Computed values

Task: estimate the GGA-PBE result for ZnAl2PbO6 [P-6m2, no. 187].
Answer: ρ 5.884 g/cm^3, mean NN distance 2.034 Å, unit-cell edge length a 3.417 Å, lattice parameter c 11.79 Å and ⟨d_NN⟩ (Al site, 7-fold coordination) 2.221 Å

Task: estimate the LDA result for Ga4AlIn3As8 [R3m, no. 160].
Answer: ρ 5.403 g/cm^3, mean NN distance 2.460 Å, unit-cell edge length a 8.155 Å, lattice parameter c 20.01 Å and ⟨d_NN⟩ (As site, 4-fold coordination) 2.500 Å

Task: estimate the rVV10 result for TeMoO6 [Pm].
Answer: ρ 5.308 g/cm^3, mean NN distance 1.849 Å, unit-cell edge length a 3.867 Å, unit-cell edge length b 3.849 Å, lattice parameter c 6.962 Å and conventional unit cell angle β 105.3 deg

Q: What does GGA-PBE give for AuZn2InSe4 [I-42m]?
A: The ρ is 6.072 g/cm^3, the mean NN distance is 2.534 Å, the unit-cell edge length a is 5.912 Å, the lattice parameter c is 11.87 Å and the ⟨d_NN⟩ (Au site, 4-fold coordination) is 2.616 Å.